Calculations on trigonal AgNaF₂(011̄1) (P3m1, trigonal) with r²SCAN (remark: may be polar) yield an E_surf of 0.4 J/m².